Calculated properties

Formula	Symmetry	System	Theory	Remark	Result
cubic Sc₂O₃	Ia3̄	Cuᵢ	DD-RSH-CAM	a lower state may be missing; less sure for a partly filled d or f shell; the host's gap may be too wide; this method missed its lab check	transition level above valence band (+3/+2) 0.92 eV; transition level below conduction band (+3/+2) 6.36 eV; transition level above valence band (+2/+1) 3.44 eV; transition level below conduction band (+2/+1) 3.83 eV
ZrO₂	Pca2₁	Cd_Zr	r2SCAN with HSE06 band edges	a charge may not be stable; the host's gap may be too narrow; the carriers probably lie mostly on the host's atoms	transition level above valence band (0/-1) 1.03 eV; transition level below conduction band (0/-1) 4.46 eV; transition level above valence band (-1/-2) 1.11 eV; transition level below conduction band (-1/-2) 4.39 eV